Calculated properties

crystal & space group & system & theory & remark & result \\
\hline
ZrHfO4 & #7 & (Ga_Hf + V_O) complex, an ordered alloy & HSE06 & the host may rearrange around Ga_Hf(+1) & binding energy (positive if they attract) (Fermi level at the host's own trapped hole's level) 0.58 eV \\
kesterite-type ZnCu2GeS4 & - & Ge_Zn center & r2SCAN with HSE06 band edges & further charges may be stable & unpaired electrons (charge +2) 0.00; unpaired electrons (charge +1) 1; unpaired electrons (charge 0) 0.00 \\
C8H8CdN6S2 & #14 & neutral V_N center, site 4e at 0.12 0.17 0.44, N-rich & r2SCAN+rVV10 & - & formation energy 3.28 eV \\
PaSeBr & #59 & - & r2SCAN+rVV10 & - & calculated band gap 0.00 eV \\